Computed values

K2LaCl5 (Pnma)
functional: r²SCAN and r²SCAN+rVV10
clamped-ion dielectric permittivity ε(∞): 2.90
lattice contribution to the static dielectric constant: 3.96
index of refraction: 1.70
optical birefringence: 0.025
reflectance in the transparent region below the gap: 0.067
electronic polarizability: 20.3 Å³ per formula unit

hexagonal AgLa3GeS7 (P6_3)
functional: DFT-r2SCAN
average on-site force constant of Ag: 98 N/m
average on-site force constant of La: 106 N/m
average on-site force constant of Ge: 263 N/m
average on-site force constant of S: 114 N/m